First-principles data

r2SCAN with the RPA's correction gives Va_Te (q = 0) in rhombohedral SbSiTe3 (space group R-3, rhombohedral) a V_Te formation energy (RPA-corrected) of 1.74 eV.
r2SCAN with the RPA's correction gives Va_Te (q = 0) in tetragonal Al2SiTe (space group I-42d, tetragonal) a V_Te formation energy (RPA-corrected) of 4.09 eV.
r2SCAN+rVV10 with the RPA's correction predicts that Va_Te (q = 0) in cubic GeTe has a V_Te formation energy (RPA-corrected) of 2.39 eV.